* (010) RuSr2KO5 surface (space group Immm, orthorhombic), 12.2-Å-thick slab: SevenNet-l3i5 (machine-learned potential) (remark: not the ground state) surface energy σ 0.84 J m-2
* (100) CoSc5 surface (space group C2/m, monoclinic), 20.3-Å-thick slab: PET-OMat-S (machine-learned potential) surface energy σ 0.83 J m-2
* Fe2Pt3Al (space group Cmmm), (010) surface, 5.8 Å film: HISS (remark: doubtful: it includes the strain energy of another functional's geometry) surface energy σ 1.93 J m-2
* (010) Pt2Mg5Ba surface (space group Immm, orthorhombic), 12.2-Å-thick slab: HSE12s (remark: doubtful: it includes the strain energy of another functional's geometry) surface energy σ 0.72 J m-2
* (11-20) ZnCaPH surface (space group R-3m, rhombohedral), 9.9-Å-thick slab: LDA (remark: doubtful: it includes the strain energy of another functional's geometry) surface energy σ 1.01 J m-2
* (110) AgAuSc surface (space group P4/mmm, tetragonal), 5.0-Å-thick slab: HSE06 (remark: doubtful: it includes the strain energy of another functional's geometry) surface energy σ 1.14 J m-2
* (101) In2BaTe4 surface (space group P4/nbm, tetragonal), 10.9-Å-thick slab: LDA (remark: doubtful: it includes the strain energy of another functional's geometry) surface energy σ 0.51 J m-2
* YPdNiIn (space group F-43m), (110) surface, 7.0 Å film: PBEsol surface energy σ 1.21 J m-2